With ωB97M-V//ωB97X-D3(BJ), we obtain for the gas-phase dissociative ionization e⁻ + SiHMe3 → SiHMe2 + CH3⁺ + 2 e⁻ (remark: not checked against measurements) a 0 K thermochemical limit for the reaction of 13.69 eV.

Calculations on CF$_2$ on an aminated monoclinic HfO$_2$(001) slab with 3.8 bridging NH$_2$ and 3.8 bridging OH per nm² (adsorbed as the whole molecule, 0.95 per square nanometre) with r2SCAN+rVV10 (remark: the surface is metastable, as it has a lower form; at best metastable, as a reacted form is lower in r2SCAN+rVV10; a bond of the surface opens) yield an adsorbate charge state from Bader charge analysis (net charge, electron gain negative) of -0.29 e and an adsorption-induced vacuum level shift of 0.64 eV.

Calculations on Hf$_{0.5}$Zr$_{0.5}$O$_2$ (polar orthorhombic Pca2₁) doped with Mn on 9.38% of the cation sublattice and charge-balanced by vacancies on 4.69% of O sites (zero external stress, random alloy modelled by one Zr$_{15}$Hf$_{14}$Mn$_3$O$_{61}$ SQS) with HSE06 hybrid DFT (remark: not checked against measurements) yield a Hill-averaged bulk modulus of 191 GPa and a modulus of rigidity (Hill average) of 84 GPa.

With r2SCAN meta-GGA, we obtain for an O atom (bonded to 1 Ga and 2 Zn; 3.02 Å from the defect) at interstitial H (charge +1; as a hydroxyl; nearest metals Zn at 2.4 Å, Zn at 2.5 Å, Ga at 2.6 Å, In at 2.8 Å and Zn at 2.8 Å) in a-InGaZnO$_4$ model prepared by cooling at 270 K/ps (remark: not checked against measurements; a learned potential made the glass; includes a lasting rearrangement of the glass; without the cell's charged background, about 0.2 eV higher per unit of positive charge; with the core hole its sign may differ) an initial-state O 1s core-level shift (CLS) from the mean O binding energy in the defect-free film of -0.45 eV and an initial-state oxygen 1s core-electron binding energy minus that of the same atom without the defect of 0.05 eV.

Calculations on the reaction Al(N(CH3)2)2(CH3)* → Al(N(CH3)2)2* + CH3* on Al-terminated Al3Ti(110) with r2SCAN+rVV10//rev-vdW-DF2 (remark: the same calculation in rev-vdW-DF2 missed its lab check) yield an activation barrier relative to the adsorbed reactant of 0.73 eV and a transition-state energy referenced to the vapor-phase reactant of -2.07 eV.

With r2SCAN ΔSCF on r2SCAN+rVV10 geometries, we obtain for a C atom (in C6H18N3Ti; bonded to 3 H and N; one of 6 alike) of the adsorbed product of the step O-H* + Ti(NMe2)4 → O-Ti(NMe2)3* + HNMe2 on amorphous Ta$_2$O$_5$ with 4.7 OH groups/nm² (coverage = 0.79/nm2) (remark: its lab check passed, but had no case like this; one small patch, and a learned potential made the glass; the surface is metastable, as it has a lower form; the product may have lower forms) an E$_B$(C 1s) (adsorbate-free surface E$_{vac}$ = 0, calibrated to one experimental line) of 290.03 eV.

With RPBE ΔSCF on r2SCAN+rVV10 geometries, we obtain for an N atom (in NH3; bonded to 3 H, and to Ru of the surface) of reacted NH2 (turned into NH3 (with H from the slab, on Ru)) on Ru(0001), with a full layer of H in fcc hollows (coverage 0.99 per nm²) (remark: other products may be lower) a N 1s binding energy (referenced to the Fermi level, calibrated to one measured line) of 399.95 eV.

Calculations on the etch step (*Si)SiF3 + HCl(g) → *SiH + SiClF3(g) (HCl breaking the last Si-Si back bond) on Si(111) surface with each topmost Si atom bonded to one H atom (simulation box with 1.15 nm² in-plane area) with r2SCAN+rVV10 (remark: its k-points omit Γ, so the gap may be too wide) yield a position of the slab's highest filled level prior to reaction, with the vacuum level set to zero of -5.49 eV, a vacuum-aligned LUMO level of the starting slab of -4.06 eV and a vacuum-referenced energy of the slab's highest occupied state after reaction and desorption of any volatile product of -5.05 eV.